{"formula": "a-InGaZnO4 surface, OH coverage 6.9 nm⁻²", "case": "reaction O-H* + ZnEt2 → O-ZnEt* + C2H6 (first ligand exchange), cell cross-section 1.16 nm² parallel to the surface", "xc": "rev-vdW-DF2//r2SCAN+rVV10", "remark": "r2SCAN+rVV10 missed its lab check on barriers; one patch of a glass that a learned potential made", "activation energy with respect to the adsorbed reactant [eV]": 0.53, "saddle-point energy relative to the separated reactants [eV]": -0.41, "backward barrier from the adsorbed products [eV]": 1.22, "effective energy barrier including the desorption step (largest climb from any state to any later state) [eV]": 0.53}
{"formula": "amorphous HfO2 with 6.7×10¹⁴ OH/cm²", "case": "reaction O-H* + Hf(OtBu)4 → O-Hf(OtBu)3* + tBuOH (Hf(OtBu)4 = tetrakis(tert-butoxo)hafnium) at a full inhibitor layer of aniline (bound by aniline + OH* → C6H6N* + H2O; 4.2 per nm²), surface cell area 1.19 nm², p = 10 Pa", "xc": "transition-state theory on rev-vdW-DF2//r2SCAN+rVV10", "remark": "not checked against measurements; a surface atom is drawn up, over an unknown barrier; an unconfirmed saddle; one patch of a glass that a learned potential made; with estimated vibrations", "base-10 logarithm of the reverse rate coefficient in s⁻¹ at 250 °C": 10.5, "log10 of the reaction probability at 250 °C": -27.3}
{"formula": "pristine RuAl (110) facet", "case": "surface Ru atom (bonded to 6 Al and 4 Ru, and to In of the adsorbate; level with the adsorbate-free surface's top heavy atom; one of 2 alike) beside reacted InMe3 (split into CH3In (on Al and Ru) and 2 × CH3 (on Al and Ru)), coverage 1.00 × 10¹⁴ cm⁻²", "xc": "r2SCAN on r2SCAN+rVV10 geometries", "remark": "other products may be lower", "Bader charge on Ru in the ground state [e]": -1.88, "atoms-in-molecules (AIM) charge on Ru with the core vacancy present and its charge counted [e]": -1.70, "highest minus lowest initial-state Ru 3d5/2 core-level shift (CLS) among like atoms [eV]": 0.08}
{"formula": "CH2OH(ads) → HCHO(ads) + H(ads) on the Rh(111) surface", "xc": "harmonic transition-state theory on RPBE//rev-vdW-DF2", "log10 of the forward rate coefficient in s⁻¹ at 200 °C": 6.7, "log10 of the forward rate coefficient in s⁻¹ at 300 °C": 7.8, "log10 of the forward rate coefficient in s⁻¹ at 400 °C": 8.6, "log10(k_rev/s⁻¹) at 300 °C, per site at unit coverages": 6.2}